DFT results

* Sn2Pb3Se6 (C2): PET-MAD-S 1.6 (machine-learned potential) volume 30.0 Å³ per atom
* CaSnS2 (P4/mmm, no. 123), (001) in-plane biaxial strain of -3%: PBEsol volume 21.9 Å³ per atom
* AuCuIn2Se4 (I-4, no. 82): SevenNet-l3i5 (machine-learned potential) volume 27.2 Å³ per atom
* SrLaZn3In (P3m1, no. 156): MACE-MPA-0 (machine-learned potential) volume 25.9 Å³ per atom
* NaNdSe2 (R-3m, no. 166): GAM volume 29.9 Å³ per atom
* Rb2NaAlCl6 (Fm-3m, no. 225): PET-OMat-S+D3(BJ) (machine-learned potential) volume 25.7 Å³ per atom
* BaMgZn (P4/nmm): LDA volume 28.1 Å³ per atom
* TaIr2Cu (P4/mmm): PBEsol volume 14.2 Å³ per atom
* LaMo2Si2C (P4/mmm, no. 123): r2SCAN volume 16.4 Å³ per atom
* HfTiNS (R3m): PBEsol volume 12.9 Å³ per atom
* Cs2Sr2PBi (P4mm, no. 99), (100) in-plane biaxial strain of +1.5%: SevenNet-l3i5 (machine-learned potential) volume 47.1 Å³ per atom
* Al6AsN5 (P31m, no. 157): PBEsol volume 11.9 Å³ per atom
* PtPdSe4 (C2/m, no. 12), (100) in-plane biaxial strain of +1.5%: rVV10 volume 21.6 Å³ per atom
* FrRb3Br4 (Cmmm, no. 65): r2SCAN volume 44.2 Å³ per atom
* MgZn2Se2Te (P3m1): r2SCAN volume 25.9 Å³ per atom
* Ta5Rh (P4/mmm, no. 123): WC volume 17.0 Å³ per atom